Computed values

We ran DFT (PBEsol) on orthorhombic RuRh<sub>5</sub>Al<sub>6</sub>(001) surface (Immm) (film thickness 6.3 Å) and found that its surface energy γ is 2.30 J m⁻².

When the (110) surface of MgSc3Fe2 (P4/mmm) (11.0 Å film) is calculated with DFT (PBEsol), the workfunction is 3.70 eV.

When orthorhombic ScAgSe<sub>2</sub>(100) surface (P2<sub>1</sub>2<sub>1</sub>2<sub>1</sub>) (film thickness 9.9 Å) is calculated with DFT (PBEsol), the CBM depth below vacuum is 4.46 eV.

When a neutral Co-on-Mn antisite in MnRuCoGa (F-43m) (32-atom cell, from the pure elements) is calculated with r2SCAN+rVV10, the defect formation enthalpy ΔH<sub>f</sub> is 0.55 eV.